Task: estimate the r2SCAN result for CdSc$_2$O$_4$ (I-4, tetragonal) (at 4 gigapascals).
Answer: m$_e$* 0.57 m_0